Relaxed structures from a DFT study of interstitial N at the threading edge (a-type) dislocation in AlN (P63mc)

They can include metastable forms and reference structures, such as a clean host or a free molecule. Learned potentials proposed many of the starting structures, and made any amorphous part.

The defect in the dipole's cell (Al340N341, charge -3), relaxed in r2SCAN:
681
Lattice="26.4386 0 -0.0002 1.6211 26.9622 -0.0001 0 0 9.9566" pbc="T T T"
Al 23.492 18.982 0.011
N 22.76 20.751 0.049
Al 20.099 21.882 0.004
N 8.978 9.053 1.83
N 22.183 16.234 1.843
N 19.281 16.419 1.846
N 23.592 18.918 1.836
N 20.844 19.023 1.789
N 17.979 19.341 1.841
N 24.419 21.91 1.837
N 19.936 21.957 1.816
N 22.203 0.147 1.897
N 18.928 0.167 1.895
N 25.53 0.293 1.896
N 15.599 0.355 1.898
N 2.408 0.458 1.897
N 5.715 0.618 1.9
N 12.281 0.555 1.899
N 8.995 0.671 1.901
N 20.577 2.81 1.896
N 23.814 2.836 1.898
N 17.335 2.881 1.899
N 0.661 2.962 1.9
N 3.977 3.129 1.902
N 14.034 3.058 1.902
N 7.333 3.321 1.905
N 10.681 3.286 1.905
N 19.015 5.504 1.897
N 22.191 5.478 1.896
N 25.38 5.532 1.899
N 15.814 5.614 1.903
N 2.174 5.669 1.905
N 12.535 5.828 1.912
N 5.474 5.886 1.913
N 8.977 6.248 1.939
N 20.658 8.181 1.888
N 23.721 8.19 1.889
N 17.614 8.263 1.888
N 26.773 8.29 1.891
N 14.623 8.435 1.887
N 3.334 8.48 1.888
N 11.744 8.713 1.866
N 6.202 8.768 1.864
N 19.203 10.938 1.877
N 22.186 10.885 1.878
N 25.17 10.952 1.882
N 1.679 11.133 1.885
N 16.259 11.106 1.881
N 13.359 11.344 1.879
N 4.582 11.382 1.88
N 7.481 11.617 1.867
N 10.473 11.601 1.867
N 20.704 13.601 1.861
N 23.661 13.607 1.868
N 17.782 13.776 1.869
N 26.587 13.786 1.877
N 3.053 14.03 1.883
N 14.878 14.008 1.877
N 5.982 14.233 1.879
N 11.961 14.218 1.876
N 8.974 14.296 1.877
N 25.091 16.411 1.858
N 1.535 16.688 1.88
N 16.391 16.68 1.866
N 4.475 16.878 1.882
N 13.459 16.87 1.875
N 7.466 16.974 1.882
N 10.475 16.972 1.881
N 26.383 19.332 1.869
N 2.902 19.519 1.878
N 15.03 19.522 1.869
N 5.921 19.631 1.884
N 12.018 19.636 1.88
N 8.972 19.672 1.885
N 16.837 22.107 1.862
N 27.527 22.087 1.87
N 4.247 22.235 1.886
N 7.402 22.32 1.889
N 10.549 22.33 1.888
N 13.693 22.257 1.881
N 22.194 24.372 1.896
N 18.757 24.631 1.901
N 25.61 24.589 1.883
N 2.481 24.761 1.89
N 15.454 24.814 1.889
N 5.747 24.907 1.893
N 12.204 24.949 1.893
N 8.981 24.98 1.895
Al 23.03 20.643 2.254
Al 19.37 18.245 2.433
Al 18.414 21.114 2.43
Al 22.193 1.945 2.475
Al 18.949 1.965 2.474
Al 15.656 2.138 2.478
Al 25.479 2.074 2.479
Al 2.348 2.24 2.48
Al 12.329 2.35 2.479
Al 5.681 2.415 2.48
Al 9.002 2.478 2.48
Al 20.596 4.603 2.48
Al 23.792 4.628 2.481
Al 0.584 4.746 2.484
Al 17.395 4.674 2.481
Al 14.141 4.843 2.486
Al 3.861 4.91 2.487
Al 7.234 5.112 2.502
Al 10.804 5.065 2.512
Al 19.11 7.3 2.484
Al 22.19 7.274 2.484
Al 25.277 7.327 2.487
Al 16.056 7.407 2.488
Al 1.905 7.456 2.491
Al 4.899 7.644 2.493
Al 13.059 7.595 2.492
Al 7.709 7.943 2.502
Al 10.219 7.904 2.498
Al 20.68 9.977 2.481
Al 23.694 9.986 2.483
Al 17.684 10.062 2.482
Al 26.694 10.088 2.487
Al 14.734 10.238 2.483
Al 3.209 10.277 2.488
Al 6.108 10.538 2.485
Al 11.833 10.495 2.482
Al 8.973 10.751 2.483
Al 19.204 12.733 2.474
Al 22.183 12.677 2.475
Al 25.163 12.745 2.481
Al 1.662 12.932 2.485
Al 16.272 12.911 2.477
Al 13.364 13.14 2.48
Al 4.572 13.17 2.485
Al 7.491 13.368 2.488
Al 10.453 13.355 2.486
Al 20.691 15.389 2.461
Al 23.668 15.393 2.471
Al 17.783 15.582 2.467
Al 26.587 15.58 2.481
Al 3.049 15.828 2.484
Al 14.882 15.812 2.474
Al 5.989 16.009 2.486
Al 11.949 15.997 2.482
Al 8.971 16.069 2.486
Al 22.152 18.007 2.462
Al 25.055 18.185 2.509
Al 1.463 18.492 2.477
Al 16.475 18.488 2.464
Al 4.43 18.666 2.482
Al 13.507 18.661 2.475
Al 7.453 18.757 2.482
Al 10.49 18.755 2.48
Al 26.006 21.102 2.481
Al 2.694 21.299 2.469
Al 15.245 21.306 2.459
Al 5.839 21.416 2.475
Al 12.11 21.421 2.471
Al 8.977 21.458 2.476
Al 20.394 23.579 2.465
Al 23.987 23.619 2.465
Al 17.073 23.871 2.454
Al 27.302 23.85 2.462
Al 4.14 24.014 2.471
Al 13.807 24.04 2.466
Al 7.376 24.107 2.474
Al 10.587 24.117 2.473
Al 22.181 26.198 2.465
Al 18.851 26.389 2.476
Al 25.517 26.357 2.471
Al 2.4 26.536 2.473
Al 15.53 26.596 2.47
Al 5.708 26.693 2.475
Al 12.241 26.742 2.473
Al 8.984 26.775 2.475
N 23.133 20.72 4.106
N 8.97 10.72 4.34
N 20.677 15.345 4.338
N 23.668 15.367 4.349
N 22.125 17.988 4.318
N 19.278 18.155 4.305
N 18.264 21.116 4.337
N 18.942 1.996 4.388
N 22.197 1.978 4.387
N 25.485 2.11 4.386
N 15.651 2.164 4.39
N 2.353 2.275 4.389
N 5.686 2.445 4.395
N 12.318 2.383 4.394
N 9 2.505 4.395
N 20.597 4.619 4.385
N 23.795 4.647 4.385
N 17.395 4.691 4.387
N 0.583 4.768 4.387
N 3.858 4.934 4.393
N 14.141 4.863 4.393
N 7.244 5.141 4.401
N 10.774 5.107 4.4
N 19.114 7.296 4.377
N 22.192 7.272 4.378
N 25.274 7.326 4.379
N 1.891 7.449 4.378
N 16.066 7.397 4.376
N 4.866 7.619 4.372
N 13.087 7.569 4.372
N 7.679 7.849 4.352
N 10.251 7.82 4.352
N 17.677 10.041 4.371
N 20.678 9.96 4.37
N 23.698 9.971 4.372
N 26.7 10.072 4.375
N 14.724 10.212 4.372
N 3.215 10.256 4.375
N 6.111 10.508 4.364
N 11.826 10.464 4.365
N 22.183 12.649 4.36
N 19.19 12.701 4.36
N 25.173 12.723 4.367
N 1.676 12.909 4.374
N 16.249 12.876 4.366
N 4.587 13.145 4.372
N 13.343 13.111 4.369
N 7.497 13.345 4.362
N 10.441 13.331 4.361
N 17.75 15.533 4.352
N 26.594 15.561 4.369
N 3.063 15.802 4.372
N 14.856 15.781 4.364
N 5.998 15.991 4.371
N 11.932 15.977 4.367
N 8.968 16.053 4.369
N 25.027 18.185 4.374
N 1.471 18.466 4.366
N 16.431 18.457 4.352
N 13.484 18.645 4.366
N 4.438 18.653 4.374
N 7.454 18.749 4.375
N 10.481 18.746 4.373
N 26.058 21.108 4.373
N 2.717 21.304 4.377
N 15.201 21.311 4.37
N 5.848 21.421 4.38
N 12.095 21.426 4.376
N 8.976 21.463 4.379
N 20.425 23.601 4.389
N 23.969 23.706 4.369
N 17.047 23.916 4.375
N 27.316 23.892 4.379
N 4.15 24.04 4.383
N 7.38 24.126 4.384
N 10.583 24.135 4.382
N 13.793 24.065 4.38
N 22.176 26.248 4.385
N 18.851 26.408 4.391
N 25.525 26.405 4.382
N 2.41 26.577 4.385
N 15.516 26.635 4.385
N 5.715 26.725 4.388
N 8.985 26.8 4.388
N 12.233 26.77 4.387
Al 12.55 5.83 4.948
Al 5.455 5.893 4.947
Al 8.975 6.3 4.869
Al 22.16 16.285 4.944
Al 19.285 16.428 4.938
Al 23.462 19.117 4.928
Al 20.779 19.17 4.87
Al 18.012 19.333 4.925
Al 20.095 21.656 4.89
Al 16.85 22.113 4.947
Al 22.183 24.365 4.937
Al 18.81 24.559 4.943
Al 22.199 0.15 4.954
Al 18.928 0.167 4.957
Al 15.616 0.348 4.961
Al 25.519 0.307 4.963
Al 2.4 0.479 4.966
Al 5.713 0.635 4.965
Al 12.288 0.569 4.962
Al 8.997 0.684 4.963
Al 20.576 2.814 4.963
Al 23.812 2.847 4.963
Al 17.339 2.889 4.963
Al 0.654 2.98 4.966
Al 14.042 3.069 4.963
Al 3.97 3.15 4.965
Al 7.332 3.341 4.959
Al 10.684 3.308 4.958
Al 19.021 5.508 4.966
Al 22.19 5.484 4.967
Al 25.373 5.542 4.966
Al 15.827 5.618 4.963
Al 2.159 5.679 4.964
Al 20.66 8.18 4.969
Al 23.718 8.191 4.97
Al 17.62 8.257 4.97
Al 26.766 8.289 4.972
Al 14.632 8.42 4.972
Al 3.322 8.469 4.974
Al 6.204 8.733 4.966
Al 11.743 8.681 4.965
Al 8.975 8.995 4.952
Al 19.2 10.934 4.968
Al 22.185 10.886 4.969
Al 25.17 10.953 4.972
Al 1.68 11.126 4.974
Al 16.254 11.093 4.969
Al 13.351 11.325 4.97
Al 4.588 11.364 4.973
Al 7.489 11.591 4.972
Al 10.462 11.575 4.971
Al 20.7 13.607 4.961
Al 23.655 13.621 4.966
Al 17.776 13.766 4.961
Al 26.583 13.791 4.973
Al 3.058 14.018 4.973
Al 14.872 13.994 4.965
Al 5.989 14.218 4.974
Al 11.951 14.202 4.97
Al 8.973 14.284 4.972
Al 25.054 16.442 4.978
Al 1.52 16.683 4.969
Al 16.398 16.671 4.952
Al 4.47 16.868 4.974
Al 13.459 16.859 4.966
Al 7.464 16.967 4.974
Al 10.474 16.963 4.972
Al 26.333 19.336 4.966
Al 2.873 19.513 4.972
Al 15.044 19.516 4.958
Al 5.91 19.629 4.974
Al 12.024 19.631 4.968
Al 8.97 19.67 4.972
Al 24.267 21.851 4.95
Al 27.499 22.093 4.977
Al 4.233 22.242 4.97
Al 7.398 22.327 4.969
Al 10.552 22.335 4.967
Al 13.7 22.263 4.962
Al 25.577 24.584 4.966
Al 2.463 24.777 4.964
Al 15.472 24.823 4.956
Al 5.74 24.922 4.966
Al 8.982 24.992 4.966
Al 12.212 24.96 4.963
N 11.744 8.713 6.845
N 6.201 8.769 6.842
N 8.978 9.053 6.809
N 7.481 11.617 6.845
N 10.473 11.601 6.845
N 20.701 13.599 6.84
N 23.657 13.612 6.844
N 17.78 13.77 6.848
N 22.17 16.227 6.806
N 19.275 16.408 6.822
N 16.39 16.68 6.844
N 20.785 18.974 6.787
N 23.441 19.136 6.806
N 17.975 19.338 6.818
N 26.353 19.349 6.844
N 15.026 19.526 6.846
N 24.365 21.953 6.806
N 18.926 0.164 6.875
N 22.202 0.152 6.873
N 15.606 0.339 6.875
N 25.533 0.301 6.874
N 2.408 0.459 6.876
N 5.715 0.618 6.878
N 12.282 0.552 6.877
N 8.995 0.67 6.88
N 20.575 2.81 6.874
N 23.815 2.838 6.876
N 17.335 2.879 6.877
N 0.663 2.965 6.878
N 3.977 3.13 6.88
N 14.036 3.053 6.88
N 7.333 3.321 6.884
N 10.682 3.284 6.883
N 19.014 5.504 6.875
N 22.19 5.478 6.874
N 25.38 5.533 6.877
N 15.814 5.613 6.881
N 2.175 5.67 6.883
N 12.536 5.826 6.89
N 5.474 5.887 6.892
N 8.977 6.248 6.917
N 20.658 8.18 6.866
N 23.721 8.191 6.867
N 17.614 8.262 6.867
N 26.773 8.292 6.869
N 14.622 8.434 6.865
N 3.333 8.483 6.866
N 19.202 10.936 6.855
N 22.185 10.885 6.856
N 25.169 10.956 6.86
N 1.675 11.14 6.864
N 16.258 11.104 6.859
N 13.359 11.344 6.857
N 4.581 11.383 6.859
N 26.576 13.806 6.859
N 3.05 14.034 6.861
N 14.878 14.008 6.855
N 5.98 14.233 6.858
N 11.96 14.219 6.855
N 8.973 14.297 6.856
N 25.051 16.461 6.853
N 1.524 16.695 6.856
N 4.469 16.878 6.86
N 13.458 16.872 6.854
N 7.463 16.974 6.861
N 10.474 16.972 6.859
N 2.884 19.516 6.859
N 5.914 19.63 6.863
N 12.017 19.637 6.859
N 8.969 19.672 6.863
N 20.111 21.85 6.859
N 16.868 22.105 6.853
N 27.513 22.088 6.872
N 4.241 22.232 6.869
N 7.4 22.319 6.869
N 10.55 22.33 6.868
N 13.699 22.258 6.863
N 22.181 24.385 6.866
N 18.78 24.581 6.86
N 25.615 24.613 6.872
N 2.479 24.762 6.87
N 15.459 24.809 6.868
N 5.746 24.906 6.873
N 12.206 24.948 6.872
N 8.981 24.98 6.874
Al 21.498 20.585 7.305
Al 20.688 15.382 7.438
Al 23.657 15.396 7.447
Al 17.775 15.571 7.442
Al 22.177 17.984 7.396
Al 19.314 18.196 7.421
Al 24.932 18.299 7.415
Al 16.464 18.488 7.435
Al 18.409 21.096 7.41
Al 25.905 21.12 7.404
Al 2.678 21.297 7.449
Al 15.252 21.305 7.439
Al 20.419 23.613 7.423
Al 23.969 23.612 7.412
Al 17.076 23.874 7.437
Al 27.291 23.854 7.439
Al 4.136 24.013 7.449
Al 13.808 24.041 7.446
Al 22.184 26.206 7.439
Al 18.857 26.367 7.442
Al 25.518 26.37 7.449
Al 15.531 26.593 7.449
Al 22.193 1.949 7.452
Al 18.946 1.964 7.453
Al 15.659 2.129 7.455
Al 25.481 2.079 7.457
Al 2.348 2.241 7.458
Al 12.33 2.348 7.458
Al 5.681 2.415 7.458
Al 9.002 2.478 7.458
Al 20.595 4.603 7.458
Al 23.792 4.63 7.459
Al 0.585 4.748 7.463
Al 17.395 4.673 7.46
Al 14.143 4.84 7.464
Al 3.861 4.911 7.465
Al 7.235 5.112 7.481
Al 10.806 5.064 7.49
Al 19.11 7.3 7.463
Al 22.19 7.274 7.462
Al 25.277 7.329 7.465
Al 16.055 7.406 7.466
Al 1.905 7.458 7.469
Al 4.898 7.646 7.471
Al 13.059 7.594 7.47
Al 7.708 7.943 7.48
Al 10.218 7.903 7.476
Al 20.68 9.976 7.459
Al 23.694 9.987 7.461
Al 17.684 10.061 7.461
Al 26.692 10.091 7.465
Al 14.734 10.237 7.462
Al 3.207 10.281 7.466
Al 6.106 10.539 7.463
Al 11.833 10.495 7.46
Al 8.973 10.751 7.461
Al 19.203 12.729 7.452
Al 22.182 12.676 7.452
Al 25.16 12.75 7.459
Al 1.654 12.944 7.462
Al 16.269 12.908 7.455
Al 13.363 13.14 7.458
Al 4.568 13.172 7.463
Al 7.489 13.368 7.466
Al 10.452 13.355 7.464
Al 26.561 15.614 7.455
Al 3.038 15.833 7.46
Al 14.88 15.812 7.451
Al 5.984 16.01 7.464
Al 11.948 15.998 7.46
Al 8.969 16.069 7.464
Al 1.426 18.498 7.453
Al 4.418 18.666 7.458
Al 13.504 18.662 7.453
Al 7.449 18.757 7.461
Al 10.488 18.756 7.459
Al 5.835 21.415 7.454
Al 12.112 21.421 7.451
Al 8.977 21.458 7.455
Al 7.375 24.106 7.453
Al 10.588 24.117 7.452
Al 2.399 26.537 7.452
Al 5.707 26.693 7.453
Al 12.241 26.742 7.452
Al 8.984 26.774 7.454
N 21.452 20.737 9.215
N 4.866 7.619 9.35
N 13.087 7.57 9.35
N 7.679 7.849 9.33
N 10.251 7.82 9.33
N 17.676 10.041 9.349
N 20.677 9.96 9.348
N 23.698 9.97 9.35
N 6.111 10.508 9.342
N 11.826 10.465 9.343
N 8.971 10.72 9.318
N 22.184 12.648 9.338
N 19.189 12.701 9.338
N 25.177 12.719 9.344
N 16.251 12.88 9.344
N 4.587 13.145 9.35
N 13.344 13.112 9.346
N 7.497 13.345 9.34
N 10.441 13.331 9.339
N 20.68 15.344 9.317
N 23.676 15.352 9.326
N 17.758 15.543 9.328
N 26.599 15.564 9.34
N 3.063 15.804 9.35
N 14.859 15.782 9.341
N 5.999 15.991 9.349
N 11.934 15.978 9.345
N 8.969 16.054 9.347
N 22.178 17.935 9.26
N 19.315 18.177 9.293
N 25.024 18.197 9.299
N 1.461 18.47 9.345
N 16.45 18.459 9.326
N 13.494 18.646 9.345
N 18.39 21.097 9.314
N 25.954 21.102 9.334
N 15.241 21.306 9.344
N 20.421 23.703 9.344
N 23.945 23.696 9.344
N 18.942 2.002 9.365
N 22.199 1.984 9.364
N 25.485 2.11 9.365
N 15.649 2.168 9.366
N 2.352 2.273 9.368
N 5.685 2.444 9.373
N 12.319 2.382 9.372
N 9 2.504 9.373
N 20.597 4.621 9.363
N 23.795 4.649 9.363
N 17.395 4.693 9.365
N 0.584 4.767 9.366
N 3.858 4.934 9.371
N 14.14 4.865 9.37
N 7.244 5.14 9.379
N 10.774 5.106 9.378
N 19.113 7.297 9.355
N 22.192 7.273 9.356
N 25.275 7.327 9.357
N 1.892 7.449 9.356
N 16.066 7.398 9.355
N 26.701 10.071 9.352
N 14.725 10.213 9.351
N 3.215 10.256 9.353
N 1.677 12.91 9.35
N 4.435 18.653 9.351
N 7.454 18.75 9.353
N 10.485 18.747 9.351
N 2.69 21.3 9.357
N 5.84 21.421 9.359
N 12.107 21.425 9.355
N 8.977 21.463 9.358
N 17.067 23.91 9.353
N 27.301 23.887 9.357
N 4.145 24.037 9.361
N 7.379 24.125 9.362
N 10.585 24.134 9.361
N 13.8 24.062 9.358
N 22.183 26.266 9.364
N 18.844 26.425 9.358
N 25.52 26.409 9.363
N 2.407 26.573 9.363
N 15.519 26.631 9.364
N 5.714 26.723 9.366
N 8.985 26.799 9.366
N 12.235 26.768 9.365
Al 8.975 6.3 9.848
Al 18.926 0.175 9.933
Al 22.2 0.162 9.936
Al 25.518 0.308 9.942
Al 15.613 0.357 9.94
Al 2.399 0.477 9.944
Al 5.713 0.634 9.943
Al 12.289 0.567 9.941
Al 8.998 0.682 9.941
Al 20.577 2.818 9.941
Al 23.813 2.85 9.942
Al 17.337 2.891 9.941
Al 0.655 2.979 9.944
Al 3.97 3.15 9.943
Al 14.041 3.071 9.941
Al 7.332 3.34 9.937
Al 10.684 3.307 9.936
Al 19.021 5.509 9.944
Al 22.19 5.485 9.945
Al 25.374 5.542 9.945
Al 15.827 5.619 9.941
Al 2.159 5.679 9.942
Al 12.55 5.832 9.926
Al 5.455 5.892 9.925
Al 20.66 8.181 9.948
Al 23.719 8.191 9.949
Al 17.62 8.258 9.948
Al 14.632 8.421 9.95
Al 6.204 8.733 9.944
Al 11.743 8.681 9.943
Al 8.975 8.995 9.93
Al 19.2 10.934 9.947
Al 22.185 10.884 9.948
Al 16.255 11.095 9.947
Al 13.351 11.326 9.948
Al 10.462 11.575 9.949
Al 20.7 13.603 9.941
Al 23.66 13.61 9.947
Al 17.778 13.771 9.941
Al 26.585 13.791 9.947
Al 14.872 13.994 9.944
Al 11.951 14.203 9.949
Al 22.173 16.25 9.938
Al 19.291 16.427 9.931
Al 25.063 16.44 9.933
Al 1.522 16.683 9.947
Al 16.399 16.67 9.934
Al 13.461 16.859 9.945
Al 20.853 19.022 9.937
Al 18.024 19.324 9.925
Al 26.322 19.329 9.938
Al 2.869 19.511 9.948
Al 15.057 19.514 9.94
Al 12.03 19.631 9.947
Al 24.252 21.895 9.914
Al 16.907 22.099 9.93
Al 27.457 22.083 9.928
Al 4.22 22.239 9.944
Al 7.396 22.326 9.947
Al 10.558 22.334 9.945
Al 13.722 22.258 9.939
Al 22.178 24.402 9.927
Al 25.572 24.591 9.93
Al 2.457 24.772 9.94
Al 15.479 24.817 9.938
Al 5.738 24.92 9.944
Al 8.983 24.991 9.944
Al 12.215 24.957 9.941
Al 26.767 8.289 9.951
Al 3.323 8.469 9.952
Al 25.171 10.951 9.951
Al 1.681 11.126 9.951
Al 4.589 11.364 9.951
Al 7.489 11.591 9.95
Al 3.058 14.019 9.95
Al 5.989 14.219 9.952
Al 8.973 14.285 9.95
Al 4.471 16.868 9.951
Al 7.465 16.967 9.952
Al 10.475 16.964 9.95
Al 5.908 19.628 9.951
Al 8.972 19.67 9.95
Al 18.804 24.602 9.95
